{"compound": "inverse perovskite Sc3InC", "method": "r²SCAN", "E_f [eV per atom]": -0.81}
{"compound": "orthorhombic YP5O14", "method": "DD-r²SCANH with spin-orbit coupling", "calculated bandgap [eV]": 10.11}
{"compound": "ZrCuSiAs-type LaZnAsO", "system": "temperature: 300, bands: hse06, carriers: electrons, doping: 19", "method": "phonons at Γ and the response to a field (r²SCAN)", "ε_static as supplied to AMSET": 24.1, "effective polar phonon energy [meV]": 33}
{"compound": "In6ReO12", "space_group": "R-3", "system": "gap: own, wavelength: 248, period: 100, width: 30, height: 150", "method": "Meep, on r²SCAN with the gap of VASP's r²SCAN", "wire-grid polarizer extinction ratio at 248 nm [dB]": 9.7, "wire-grid transmittance T at λ = 248 nm [%]": 59}
{"compound": "In5Se5Br", "space_group": "Pmn21", "method": "HSE06 with spin-orbit coupling where it matters, over all directions", "CBM effective mass [m0]": 0.47}
{"compound": "Nb2ReB2", "space_group": "P4/mbm", "method": "r²SCAN", "K0 [GPa]": 301}
{"compound": "Ta4Ru", "space_group": "I4/m", "method": "r²SCAN", "net magnetization [μ_B/atom]": 0.00}
{"compound": "Co2FeAl", "space_group": "Fm-3m", "system": "j: 0.5, double counting: fixed, bands: r2scan, kelvin: 600", "method": "r²SCAN+DMFT at 600 K with J = 0.5 eV and a fixed double counting, paramagnetic, with an assumed rate for phonons", "electrical resistivity ρ of the paramagnetic phase at 600 K from DMFT [uOhm cm]": 149, "thermopower S (DMFT, PM phase, 600 K) [μV/K]": -31}
{"compound": "Pd3P2S8", "space_group": "P-3m1", "system": "(0001) surface", "method": "r²SCAN+rVV10", "surface energy σ [J/m²]": 0.20}
{"compound": "Zr5Sb3N", "space_group": "P63/mcm", "method": "r²SCAN", "E_f [eV per atom]": -1.05}
{"compound": "(102)-oriented Mg2SnSiP4 surface", "space_group": "I-4", "method": "r²SCAN", "surface energy σ [J/m²]": 0.87}
{"compound": "chalcopyrite ZnSnP2", "space_group": "I-42d", "method": "r²SCAN+rVV10", "largest eigenvalue of κ_lat (r2SCAN, phonon BTE, T = 300 K) [W m⁻¹ K⁻¹]": 41.11}